Computed values

aqueous conversion of [Zn(C2O4)2(H2O)]²⁻ (trigonal bipyramidal, singlet, ligand bound by 4 carboxyl O) to [Zn(C2O4)2]²⁻ (tetrahedral, singlet, ligand bound by 4 carboxyl O), balanced by liquid water; ligand, in any protonation state: oxalate by LC-ωPBE-D3(BJ)/SMD//B3LYP-D4 with no outer waters (remark: not checked against measurements) => standard Gibbs energy change (ΔG°, 25 °C) 6.1 kJ/mol
the aqueous conversion of [CrO2F2] (tetrahedral, singlet) to [CrO2F2(H2O)] (square pyramidal, singlet), balanced by liquid water by LC-ωPBE-D3(BJ)/SMD//B3LYP-D4 with no outer waters (remark: not checked against measurements) => standard Gibbs energy change (ΔG°, 25 °C) 20.9 kJ/mol
aqueous conversion of [InCl2(H2O)4]⁺ (octahedral, singlet) to [InCl2(H2O)5]⁺ (pentagonal bipyramidal, singlet), H₂O(l) used to balance the equation by LC-ωPBE-D3(BJ)/SMD//B3LYP-D4 with no outer waters (remark: not checked against measurements) => standard Gibbs energy change (ΔG°, 25 °C) 27.7 kJ/mol
aqueous conversion of [WO2(OH)(H2O)3]⁺ (distorted octahedral, singlet) to [WO(OH)3(H2O)2]⁺ (octahedral, singlet), H₂O(l) used to balance the equation by ωB97M-V/SMD//B3LYP-D4 with no outer waters (remark: not checked against measurements) => standard Gibbs energy change (ΔG°, 25 °C) -1.2 kJ/mol
aqueous conversion of [Zr(NH2O)(OH)(H2O)5]²⁺ (distorted dodecahedral, singlet, ligand bound by 1 O on N and 1 amine N) to [Zr(NH2OH)(OH)2(H2O)4]²⁺ (pentagonal bipyramidal, singlet, ligand bound by 1 O on N, protonated at amine N), balanced by liquid water; ligand, in any protonation state: hydroxylamine by ωB97M-V/SMD//B3LYP-D4 with no outer waters (remark: not checked against measurements) => standard Gibbs energy change (ΔG°, 25 °C) 4.4 kJ/mol
aqueous conversion of [Cu(C2H7O7P2)(H2O)4]⁺ (octahedral, doublet, ligand bound by 1 alcohol OH and 1 phosphoryl O, protonated at coordinated alcohol O and phosphoryl O ×3) to [Cu(C2H7O7P2)(H2O)3]⁺ (square pyramidal, doublet, ligand bound by 2 phosphoryl O, protonated at alcohol O and phosphoryl O ×3), balanced by liquid water; ligand, in any protonation state: 1-hydroxyethane-1,1-diphosphonate by PBE0-D3(BJ)/SMD//B3LYP-D4 with no outer waters (remark: not checked against measurements) => standard Gibbs energy change (ΔG°, 25 °C) 3.5 kJ/mol
aqueous conversion of [Al(H3SiO4)(OH)(H2O)4]⁺ (octahedral, singlet, ligand bound by 1 O, protonated at O ×3) to [Al(H3SiO4)(OH)(H2O)3]⁺ (trigonal bipyramidal, singlet, ligand bound by 1 O, protonated at O ×3), balanced by liquid water; ligand, in any protonation state: silicate by ωB97M-V/SMD//B3LYP-D4 with no outer waters (remark: not checked against measurements) => standard Gibbs energy change (ΔG°, 25 °C) 4.7 kJ/mol
aqueous conversion of [GeCl(H2O)2]⁺ (trigonal pyramidal, singlet) to [GeCl(H2O)4]⁺ (square pyramidal, singlet), H₂O(l) used to balance the equation by ωB97M-V/SMD//B3LYP-D4 with no outer waters (remark: not checked against measurements) => standard Gibbs energy change (ΔG°, 25 °C) 21.4 kJ/mol
aqueous conversion of [Ni(H2O)6]³⁺ (octahedral, doublet) to [Ni(H2O)6]³⁺ (octahedral, quartet) by ωB97M-V/SMD//B3LYP-D4 with no outer waters (remark: not checked against measurements) => standard Gibbs energy change (ΔG°, 25 °C) 32.8 kJ/mol
aqueous conversion of [OsO4(OH)2]²⁻ (distorted octahedral, singlet) to [OsO5]²⁻ (trigonal bipyramidal, singlet), H₂O(l) used to balance the equation by PBE0-D3(BJ)/SMD//B3LYP-D4 with no outer waters (remark: not checked against measurements) => standard Gibbs energy change (ΔG°, 25 °C) -9.3 kJ/mol
aqueous conversion of [Zn(C2H4O7P2)(H2O)3]²⁻ (distorted trigonal bipyramidal, singlet, ligand bound by 2 phosphoryl O, protonated at alcohol O) to [Zn(C2H5O7P2)(OH)(H2O)]²⁻ (tetrahedral, singlet, ligand bound by 2 phosphoryl O, protonated at alcohol O and phosphoryl O), balanced by liquid water; ligand, in any protonation state: 1-hydroxyethane-1,1-diphosphonate by PBE0-D3(BJ)/SMD//B3LYP-D4 with no outer waters (remark: not checked against measurements) => standard Gibbs energy change (ΔG°, 25 °C) -18.5 kJ/mol
aqueous conversion of [Y(HO2)3(H2O)3] (roughly capped square antiprismatic, singlet, ligand bound by 3 O and 3 OH, protonated at coordinated O ×3) to [Y(HO2)3(H2O)3] (dodecahedral, singlet, ligand bound by 3 O and 2 OH, protonated at O and coordinated O ×2), ligand, in any protonation state: peroxide by PBE0-D3(BJ)/SMD//B3LYP-D4 with no outer waters (remark: not checked against measurements) => standard Gibbs energy change (ΔG°, 25 °C) 10.8 kJ/mol